Calculated properties

DFT-r2SCAN gives ThCr2Si2-type Co₂LaSi₂ (I4/mmm, #139) a shear modulus of elasticity of 75 GPa and a Young's modulus E of 184 GPa.

r²SCAN+rVV10 predicts that HgPtTe2Cl2 (P3121) has a shear modulus of elasticity of 15 GPa and a Young's modulus E of 37 GPa.

r²SCAN+rVV10 gives (NO)F·4HF (Cc) a shear modulus of elasticity of 7 GPa and a Young's modulus E of 19 GPa.

r²SCAN+rVV10 gives AlGaHgSiAs₄ (I-4, #82) a shear modulus of elasticity of 41 GPa and a Young's modulus E of 104 GPa.

DFT-r2SCAN predicts that In₄RaTe₇ (Pc, #7) has a shear modulus of elasticity of 9 GPa and a Young's modulus E of 23 GPa.

DFT-PBEsol gives GaIn₈Ag₃ (P422, #89) a shear modulus of elasticity of 18 GPa and a Young's modulus E of 49 GPa.

DFT-r2SCAN predicts that Al₄OsMo₂B₂ (Cmmm, #65) has a shear modulus of elasticity of 155 GPa and a Young's modulus E of 376 GPa.

r²SCAN+rVV10 predicts that Cs4Ta2S11 (Pca21) has a shear modulus of elasticity of 9 GPa and a Young's modulus E of 23 GPa.

r²SCAN+rVV10 gives SnNa₂S₃ (C2/m, #12) a shear modulus of elasticity of 32 GPa and a Young's modulus E of 77 GPa.

r²SCAN+D4 gives PtBi₂Te₄ (R-3m, #166) a shear modulus of elasticity of 17 GPa and a Young's modulus E of 44 GPa.

DFT-r2SCAN predicts that Al₂ZnKP₃ (Ama2, #40) has a shear modulus of elasticity of 23 GPa and a Young's modulus E of 61 GPa.

DFT-r2SCAN predicts that Pa3Tc2RuSn3 (P-62m) has a shear modulus of elasticity of 28 GPa and a Young's modulus E of 79 GPa.

DFT-PBEsol gives NiGe₂ (Fm-3m, #225) a shear modulus of elasticity of 36 GPa and a Young's modulus E of 97 GPa.

r²SCAN+rVV10 gives Al₂C₃N₆ (R-3c, #167) a shear modulus of elasticity of 56 GPa and a Young's modulus E of 145 GPa.

DFT-PBEsol predicts that AlRuRe (P4mm, #99) has a shear modulus of elasticity of 107 GPa and a Young's modulus E of 281 GPa.

r²SCAN+rVV10 gives PbIn4Te3 (I4/mcm) a shear modulus of elasticity of 16 GPa and a Young's modulus E of 42 GPa.